DFT results

According to r2SCAN, the (011) surface of Zr₁₂O₂₃ [P1] has a surface formation energy of 1.28 J m⁻².

At the r2SCAN level, the (100) surface of bismuth niobate [Pnna] shows a surface formation energy of 0.80 J m⁻².